First-principles data

With RPA@r2SCAN, we obtain for Nb2RhCo3 [R-3m] an E_form of -0.15 eV per atom.
With TASK, we obtain for cubic SrO [No. 221] (20 GPa) a computed band-gap energy of 4.17 eV. In experiments on SrO (Fm-3m) at ambient pressure, the band gap is 5.8 eV.
With HSE12s+SOC, we obtain for Co5Ga4Al [P4/mmm] (+1.5% uniaxial strain along [110], other dimensions held) (remark: doubtful: the cells may be in different spin or electronic states, so their differences needn't come from the stated change) a density of states within about 0.2 eV of the Fermi energy of 0.262 states/eV per atom.
Calculations on monoclinic TiPdZn₆ [No. 12] with r²SCAN yield a density of states within about 0.2 eV of the Fermi energy of 0.521 states/eV per atom.
Calculations on hexagonal CaIr₅ [No. 191] with LDA (VWN) yield a density of states within about 0.2 eV of the Fermi energy of 1.435 states/eV per atom.
With r²SCAN, we obtain for orthorhombic Hf₃GeO [No. 63] ([100] axis strained uniaxially by +1.2%) an atomic volume of 16.1 Å³/atom.
With MACE-MPA-0 (machine-learned potential), we obtain for trigonal Hf₂ZrSeTe₅ [No. 156] (remark: doubtful: it includes the strain energy of another functional's geometry) an E_form of -0.94 eV per atom.
Calculations on tetragonal SrMg₂Cd₂ [No. 139] with r²SCAN yield an E_form of -0.23 eV per atom.
With TASK, we obtain for orthorhombic SrCaPd₂O₆ [No. 38] ([010] axis strained uniaxially by -2.4%) (remark: doubtful) a conduction-band effective mass of 1.52 m_0.
Calculations on orthorhombic VNiSi₃ [No. 65] with PET-OMat-S (machine-learned potential) (remark: doubtful: it relaxed to a cell whose proportions differ from the given one's by over 8%) yield an E_form of -0.13 eV per atom.
With r²SCAN, we obtain for orthorhombic RuCo₄Al₅ [No. 65] (-1.6% (001) biaxial strain) a density of states within about 0.2 eV of the Fermi energy of 0.271 states/eV per atom, a strain energy per atom of 8.107 meV/atom and a half-trace of the in-plane stress tensor (compression negative) of -6.752 GPa.
With PBEsol, we obtain for monoclinic AgAlSe₂O₈ [No. 12] (6 GPa) a computed min. direct gap of 1.219 eV.
Calculations on C10H10FeN4O10 [P-1] (at 4.5 GPa) with mTASK yield a largest local spin magnetic moment μ_spin of 3.844 μ_B.
Calculations on trigonal GeGaBiSe [No. 156] with HSE06+D3(BJ) yield an E_form of -0.19 eV per atom.
With PBEsol, we obtain for monoclinic CoNi₅ [No. 12] (+2% (001) biaxial strain) an atomic volume of 10.7 Å³/atom.
Calculations on monoclinic BaCdTiSe₄ [No. 11] (+1% (100) biaxial strain) with PBEsol (remark: doubtful) yield a conduction-band effective mass of 1.44 m_0.